Computed values

Formula, Symmetry, System, Theory, Remark, Formation enthalpy [eV]
CdIn₂Se₄, I4̄2m, "neutral antisite indium on the cadmium sublattice (In_{Cd}), 28-atom cell, chemical potentials of the pure elements", AM05, doubtful: it includes the strain energy of another functional's geometry, 0.68
Cu2Bi5O12, C2/m, "neutral O vacancy (next to 2 Bi and 2 Cu), 38-atom cell, from the pure elements", PBEsol, -, 0.20
Co₅Sb₅V₄, I4̄, "neutral cobalt monovacancy (v_{Co}) (7-fold site), 28-atom cell, chemical potentials of the pure elements", r2SCAN+rVV10, doubtful: it includes the strain energy of another functional's geometry, 1.74
Cu₂I₄Zn, I4̄2m, "neutral iodine monovacancy (V_{I}), 35-atom cell, chemical potentials of the pure elements", r2SCAN+D3(BJ)-ATM, -, 3.56